{"compound": "rutile SnO2", "space_group": "P42/mnm", "system": "Sb on Sn's site next to Zn on Sn's site, charge 0, spin 1/2, about Cs symmetry", "method": "PBEsol on HSE06 geometries", "total spin population on the O atoms [electrons]": 1.03, "total spin population on the Sb atoms [electrons]": 0.00, "total spin population on the Sn atoms [electrons]": -0.03, "total spin population on the Zn atoms [electrons]": 0.00}
{"compound": "cubic Y2O3", "space_group": "Ia-3", "system": "Si on Y's site, charge +2, spin 1/2, on the Y site with 6 O at a mean 2.28 Å, about C1 symmetry", "method": "r²SCAN on HSE06 geometries", "total spin population on the O atoms [electrons]": 1.03, "total spin population on the Si atoms [electrons]": 0.00, "total spin population on the Y atoms [electrons]": -0.03}
{"compound": "monoclinic ZrO2", "space_group": "P21/c", "system": "Si on Zr's site next to Sr on Zr's site, charge -1, spin 1/2, about C1 symmetry", "method": "r²SCAN on HSE06 geometries", "remark": "this charge is never the stable one", "total spin population on the O atoms [electrons]": 1.02, "total spin population on the Si atoms [electrons]": 0.00, "total spin population on the Sr atoms [electrons]": 0.01, "total spin population on the Zr atoms [electrons]": -0.02}